Simulation summary

compound & space group & case & functional & strain energy at 24% biaxial strain [meV/atom] \\
\hline
Si & Fd-3m & in biaxial tension in (111), equal strains in the plane, free along its normal & r2SCAN meta-GGA & 942.1 \\